Calculated properties

- WMo₂Se₂S₁₂ (P312, No. 149), (0001) surface, against: water: r2SCAN+rVV10 VBM depth below vacuum (semi-local functional) 5.88 eV, electron affinity E_ea calculated with a semilocal XC functional 4.18 eV
- Fe₂NiPd (Pmma, No. 51): DFT-r2SCAN cell volume per atom 12.4 A^3/atom
- BaMg2Bi2 (P-3m1): r2SCAN+rVV10 total magnetic moment per atom 0.00 μB/atom
- ordered Ge₀.₇₅Si₀.₂₅O₂ (P3₂21, No. 154): DFT-r2SCAN bulk elastic modulus 43 GPa
- ordered Zr₁.₅Ti₃.₅Si₃ (P6̄2m, No. 189): DFT-r2SCAN bulk elastic modulus 141 GPa
- Li₄Ag₅CuCd₄In₁₀S₂₄ (P4̄, No. 81): r2SCAN+rVV10 E_f -0.77 eV per atom
- Mg₂PtCu₃ (R3̄m, No. 166): DFT-r2SCAN volumetric mass density 8.20 g cm⁻³, decomposition energy (negative if stable) -6 meV per atom, cohesive energy per atom 3.84 eV per atom, DOS at the Fermi level 0.26 per eV per atom
- Ca₂FeAlO₅ (tetracalcium aluminoferrite) (Pmc2₁, No. 26): r2SCAN+U rigidity modulus 82 GPa, modulus of elasticity 207 GPa [experimental value: Ca2FeAlO5 (Ima2): Young's modulus = 125 GPa]
- Co₂P (dicobalt phosphide) (Fm3̄m, No. 225): DFT-r2SCAN E_f -0.46 eV per atom [experimental value: Co2P (Pnma): formation enthalpy = -196 kJ/mol (298 K)]
- RhPO₄ (rhodium(III) phosphate) (Imma, No. 74): DFT-r2SCAN rigidity modulus 73 GPa, modulus of elasticity 183 GPa
- Th₃Ni₃Sb₄ (I4̄3d, No. 220): r2SCANh cell volume per atom 22.1 A^3/atom
- perovskite KMgF3 (Pm-3m): r2SCAN+rVV10 volumetric mass density 3.23 g cm⁻³, cohesive energy per atom 4.70 eV per atom [experimental value: density = 3.15 g/cm³ (perovskite)]
- Sc₃GaO₆ (P2₁/m, No. 11): r2SCAN+rVV10 bulk elastic modulus 114 GPa
- BeSi2CN2 (Cm), V on Be's site: the study of a defect (r2SCAN, against HSE06's band edges) defect formation energy (DFE) with E_F at the center of the band gap, under defect-favoring growth conditions 1.91 eV
- NaGeB₃ (R3̄m, No. 166): DFT-PBEsol electron–phonon contribution to dE_g/dT near 300 K (lattice held fixed) -0.405 meV/K, PBEsol high-frequency dielectric constant 7.50, static dielectric permittivity ε_s from the PBEsol functional 11.4, average polar phonon energy (PBEsol) 29 meV
- Hg₂SnS₄ (I4̄, No. 82), (116) surface: r2SCAN+rVV10 surface energy 0.49 J m-2
- La₁₂AgBiMg₅Pt₅O₃₆ (P1̄, No. 2): HSEsol E_f -2.57 eV per atom
- GeNbO₃F (P2₁/c, No. 14), (100) surface: r2SCAN+rVV10 surface energy 0.16 J m-2
- NaPtGa₂ (Cmcm, No. 63), (010) surface: r2SCAN+rVV10 surface energy 0.63 J m-2
- ZrPt5Si (P4/mmm): DFT-r2SCAN total magnetic moment per atom 0.00 μB/atom
- Co₂TaTe₂ (P2₁/m, No. 11): DFT-r2SCAN E_f -0.24 eV per atom
- Li3AlAs2 (Cmce): DFT-r2SCAN rigidity modulus 39 GPa, modulus of elasticity 91 GPa
- CuCoO₂ (P4₂/mmc, No. 131): r2SCAN+U rigidity modulus 28 GPa, modulus of elasticity 78 GPa
- Cu2InTe2 (I4/mmm): r2SCAN+rVV10 total magnetic moment per atom 0.00 μB/atom
- PaV₂Si₂C (I4/mmm, No. 139), (116) surface: DFT-r2SCAN surface energy 2.06 J m-2
- In₃GeO₆ (Cmc2₁, No. 36), neutral vacancy on the oxygen sublattice, O-rich limit: DFT-r2SCAN formation energy E_f 2.11 eV
- La₂IrI₂ (R3̄m, No. 166): DFT-r2SCAN total magnetic moment per atom 0.00 μB/atom
- Cs₃AsS₄ (cesium tetrathioarsenate) (Pnma, No. 62), (110) surface: r2SCAN+rVV10 (remark: perhaps lowered by a distortion) surface energy 0.29 J m-2
- W₃SbSe₅ (Pm, No. 6): r2SCAN+rVV10 cell volume per atom 21.1 A^3/atom
- KBC₇ (P6/mmm, No. 191): DFT-r2SCAN bulk elastic modulus 101 GPa
- Ga₂Te₃ (digallium tritelluride) (Cc, No. 9): DFT-HSE06 total magnetic moment per atom 0.00 μB/atom
- PtTe (P63/mmc): DFT-r2SCAN volumetric mass density 12.24 g cm⁻³, decomposition energy (negative if stable) 195 meV per atom, cohesive energy per atom 4.16 eV per atom, DOS at the Fermi level 0.56 per eV per atom